First-principles data

alpha-palladium chloride (Pnnm) was studied in r2SCAN+rVV10, where its heat of formation equals -0.7 eV per atom. As measured, it has a formation enthalpy of -189.9 kJ/mol, or -0.6561 eV/atom (298 K). Zr₂Fe₃Al (P6₃/mmc) was studied in r2SCAN, where its mean atomic volume equals 15 Å³/atom. Within r2SCAN+rVV10, UNbO₄(OH)₂ (P2₁) (remark: the magnetic order is undecided) is found to have a net magnetic moment μ of 0.0 μB per atom. CuCoTiO₄ (Imma) was studied in r2SCAN, where its net magnetic moment μ equals 0.0 μB per atom.